Q: What does ωB97X-D3(BJ) give for gaseous LaCl2(OSiMe3)⁺ (doublet, cation of: dichloro(trimethylsiloxo)lanthanum)?
A: The shortest La–Cl bond length (central atom to ligand) is 2.552 Å, the longest center-to-ligand La–Cl distance is 2.575 Å, the La–O distance is 2.247 Å, the Cl–La–Cl interatomic angle is 109 degrees, the narrowest Cl–La–O angle is 93 degrees and the largest Cl–La–O bond angle is 99 degrees.